First-principles data

At the RPBE//r2SCAN+rVV10 level, the etch step (*NH)Si(CH3)3 + HF(g) + H2O(g) → *NH2 + H2O(g) + SiF(CH3)3(g) (HF breaking the last Si-N back bond, with H2O as the proton's relay) on α-cristobalite SiO2(101) with 4.9 single silanols per nm² (1.63 nm² cell) (remark: r2SCAN+rVV10 missed its lab check on barriers) shows an activation barrier relative to the adsorbed reactants of 0.84 eV, a transition-state energy relative to the separated reactants of 0.09 eV and a reverse barrier from the adsorbed products of 1.24 eV.
At the PBEsol + Kubo-Greenwood level, Mo randomly substituted for Ta in cubic Ta (space group Im$\bar{3}$m, #229) (6.0 per 100 lattice sites, atoms at rest, averaged over directions) (remark: spin-orbit coupling, which is left out, would probably raise it) shows an electrical resistivity in the T → 0 limit of 4.7 micro-ohm cm and a ratio of residual resistivity ρ$_0$ to defect content of 0.78 μΩ cm per % of sites.
At the DFT (r2SCAN) level, a zirconium–hydrogen defect pair (Zr$_{Al}$–H$_{i}$) in AlN (charge 0, Cs symmetry, local vibrational mode: the highest of 3, mainly a stretch of Zr-H) shows a Δω$_{harm}$ (H→D at the defect) of -532.6 cm-1 and a harmonic frequency ratio r = ω(H)/ω(D) for deuterium substitution of the defect's hydrogen of 1.402.
At the RPBE on rescaled rev-vdW-DF2 geometries level, Pd in place of one Ti atom 4.5 Å below the Ti(0001) surface (remark: the same calculation in rev-vdW-DF2 missed its lab check on pure metals; magnetic, but relaxed without spin) shows a substitution energy E$_{sub}$ (Pd on the Ti site, elemental solid reference states) of -0.91 eV.
According to HSE06 on r2SCAN geometries, a Zn atom (bonded to 5 O; to 4 O without the defect; 1.85 Å from the defect) at an O vacancy (charge +2; the missing O was bonded to 2 In and 2 Zn; nearest metals Zn at 1.8 Å, In at 2.3 Å, In at 2.3 Å, Zn at 2.8 Å and Ga at 3.3 Å) in non-crystalline In–Ga–Zn oxide with [In]:[Ga]:[Zn] = 1:1:2 (remark: such values missed their lab check; a learned potential made the glass) has an electric quadrupole interaction constant C_Q(⁶⁷Zn) of -18.2 MHz.
According to r2SCAN with semicore states, an In atom (bonded to 6 O at 2.05 to 2.28 Å) in amorphous indium-gallium oxide (1:2 In:Ga) (defect-free, quenched sample 7) (remark: such values missed their lab check, which had only other elements; a learned potential made the glass) has a ¹¹⁵In quadrupole coupling C_Q (eQV_zz/h) of -233 MHz.
According to binary-encounter-Bethe (BEB) theory on G0W0 levels//ωB97X-D3(BJ), gaseous TiCl3(Me-amd) (name: trichloro(N,N'-dimethylacetamidinato)titanium) (remark: not checked against measurements) has a total electron ionization cross section at 70 eV of 29.2 Å², a total electron ionization cross section at 100 eV of 28.3 Å², a total electron ionization cross section at 200 eV of 22.3 Å², a total electron ionization cross section at 500 eV of 13.0 Å² and a total electron ionization cross section at 1000 eV of 7.88 Å².
According to optB88-vdW//rev-vdW-DF2, the reaction SiHCl3* → SiHCl2* + Cl* on Si-terminated PtSi(011) (axes b < a < c) precovered with 6.3 Cl per nm² (1.58 nm² cell) (remark: not checked against measurements; the layer rearranges into a higher form than its reference, and a lower one may exist) has a reaction energy with each species adsorbed separately of 0.81 eV.
At the DFT (LDA) level, ZB AlN containing 8.33% zinc and 8.33% tin (cation basis) (stress-free, one quasi-random Al40Zn4Sn4N48 cell) (remark: not checked against measurements) shows an a-axis length of 4.402 angstrom.
According to DFT (r2SCAN), ZB GaN containing 4.17% magnesium and 4.17% tin (cation basis) (stress-free, one quasi-random Ga44Mg2Sn2N48 cell) (remark: not checked against measurements) has an energy above the wurtzite phase of 23.6 meV per formula unit.
At the r2SCAN ΔSCF on r2SCAN+rVV10 geometries level, a C atom (in C4H10AlO4; bonded to H, O and 2 C) of the adsorbed product of the step O-AlMe(OiPr)* + O3 → O-Al(OiPr)(OOOMe)* (earlier: AlMe2(OiPr) monomer binds at O-H and loses Me as CH4) on hydroxylated α-Al$_2$O$_3$ (0001) facet with bridge-bonded OH at a surface concentration of 15.3/nm² (coverage 0.73 per nm²) (remark: its lab check passed, but had no case like this; the product may have lower forms) shows a BE(C 1s) relative to E$_{vac}$ of the surface prior to adsorption (single-line experimental calibration) of 290.18 eV.
According to PBEsol + Landauer transport, Co at the (21-31) twin boundary in hcp Ru (substituting for Ru, 1.07 solute atoms per nm²) (remark: the same calculation in r2SCAN missed its lab check on pure metals' clean boundaries; what a magnetic solute adds depends strongly on the functional; the functionals differ on the solute's moment; may not be converged; its magnetic state is unsure) has an added area-specific resistance vs. the undoped boundary of 0.003 fΩ m², a specific resistance of 0.770 fΩ m², a R̄ of 53.7 % and a Landauer conductance per unit cross-sectional area of 0.6984 ×10¹⁵ S/m².